Computed values

(111)-oriented orthorhombic TiNiB2 surface in Cmcm, NSP calculation; DFT-r2SCAN; surface energy per unit area: 2.93 J m-2
CaRuO4 in Pbcn; r2SCAN+rVV10; incompressibility: 95 GPa